First-principles data

We ran r2SCAN+SOC on a Zr-on-La substitution (Zr(La)) in La2Au4ZnGa3 (C222, no. 21) (1 in 6) (remark: doubtful: it includes the strain energy of another functional's geometry) and found that its ΔE_sub is 2.13 eV.
We ran r2SCAN on a Mn-on-Ti substitution (Mn(Ti)) (site 1 of 6) in Ti5O9 (P-1, no. 2) (1 in 10) and found that its ΔE_sub is 2.25 eV.
We ran PBEsol on a Sc-on-Ta substitution (Sc(Ta)) in rock-salt TaC (1 in 27) and found that its ΔE_sub is -0.95 eV.
When a Si-on-Sb substitution (Si(Sb)) in Y8Sb3Te4S (R-3m, no. 166) (1 in 6) is calculated with PET-OMat-S (machine-learned potential), the ΔE_sub is 0.15 eV.
When a Pt-on-Ir substitution (Pt(Ir)) (14-fold site) in Mg2Ir5ZnB2 (P4/mbm, no. 127) (1 in 20) is calculated with PET-OMat-S (machine-learned potential), the ΔE_sub is -0.58 eV.
When a Cd-on-Au substitution (Cd(Au)) in Y2Au (Pnma, no. 62) (1 in 8) is calculated with r2SCAN+SOC (remark: doubtful: it includes the strain energy of another functional's geometry), the ΔE_sub is 1.56 eV.
When a S-on-Se substitution (S(Se)) in Zr5Pb3Se (P63/mcm, no. 193) (1 in 4) is calculated with PBEsol, the ΔE_sub is -0.87 eV.
We ran PBEsol on S substituting for O (site 1 of 3) in MgO (Ibam) (1 in 24) (remark: doubtful: the cell isn't fully relaxed) and found that its ΔE_sub is 4.43 eV.
When a Pt-on-Al substitution (Pt(Al)) (next to 1 C and 3 N) in Al6C3N2 (R-3m, no. 166) (1 in 24) is calculated with r2SCAN+rVV10, the ΔE_sub is 5.91 eV.
When Pd substituting for Nb in Nb3Rh (Pm-3n) (1 in 24) is calculated with PBEsol, the ΔE_sub is 0.05 eV.
We ran HSE06 on a Zn-on-Mg substitution (Zn(Mg)) in MgLaSn2 (I-42m, no. 121) (1 in 8) and found that its ΔE_sub is 0.55 eV.
When Sb substituting for Mg in MgMoN2 (P63/mmc) (1 in 8) is calculated with PBEsol, the ΔE_sub is 7.01 eV.